First-principles data

With PBEsol on HSE06 geometries, we obtain for a vacancy of O next to a vacancy of O in α-quartz SiO2 (space group P3221) (charge -1, spin 1/2, about C2 symmetry, nucleus: O with 2 Si at 1.62 Å, 6.03 Å from the atom with the most spin, mean of 2 alike) a ¹⁷O isotropic hyperfine coupling constant of -6.84 MHz, an anisotropic ¹⁷O hyperfine coupling constant b (A∥ = a + 2b) of -0.15 MHz, an oxygen-17 quadrupole coupling constant (QCC) of -5.29 MHz and a Voronoi spin population of the atom of 0.002 electrons.